Simulation summary

Within DFT (PBEsol), Ga4C3 (space group R-3m, no. 166) (+1.6% (0001) biaxial strain, out-of-plane dimension fixed) (remark: without LO-TO splitting) is found to have a highest optical phonon frequency at Γ of 663 cm-1.
Within DFT (PBEsol), AlPOSe3 (space group P1, no. 1) (remark: without LO-TO splitting) is found to have a highest optical phonon frequency at Γ of 932 cm-1.